At the CAM-B3LYP level, Sb substituting for Mo in CsMo3S3 (P63/m) (1 in 12) (remark: doubtful) shows a calculated widest gap near the Fermi level of 2.834 eV.

According to hybrid DFT (HSE06), Zr3Pt4Sb4 (No. 121) has a calculated widest gap near the Fermi level of 1.428 eV and a calculated gap between filled and empty levels of 1.428 eV.

At the DFT (r2SCAN) level, a neutral vacancy on the cadmium sublattice (site 2 of 3) in Cd6S5Se (No. 157) (36-atom supercell) (remark: doubtful: the moment doesn't fit the electron count, so bands are partly filled on this k-mesh) shows a calculated widest gap near the Fermi level of 1.462 eV and a calculated gap between filled and empty levels of 0.000 eV.

Experiment gives undoped PbSnS2 (Pnma) an optical gap of 1.05 eV. At the hybrid DFT (HSE06) level, In substituting for Sn in PbSnS2 (R-3m) (1 in 7) shows a calculated widest gap near the Fermi level of 0.398 eV and a calculated gap between filled and empty levels of 0.000 eV.